Q: What does revM11 give for Ba replacing Cs (Ba(Cs)) in Cs2Sb2Al2O7 (P-3m1) (1 in every 6 substituted)?
A: The computed widest gap near the Fermi level is 5.092 eV and the largest spin moment on one atom is 0.080 μB.

Task: estimate the HSE06 result for Ta substituting for Ti (site 2 of 2) in Ti8GaC4 (C2/m) (1 in 16) (remark: doubtful: it includes the strain energy of another functional's geometry).
Answer: substitution energy 0.2 eV

Task: estimate the PBEsol result for Se replacing S (Se(S)) in KAuCdS2 (P2/c) (1 in every 12 substituted).
Answer: computed widest gap near the Fermi level 1.907 eV and computed gap between filled and empty levels 1.907 eV

Task: estimate the PET-OMat-S (machine-learned potential) result for the (10-11) surface of BaFe2H6 (P6/mmm) (12.3 Å film).
Answer: surface energy 0.5 J/m2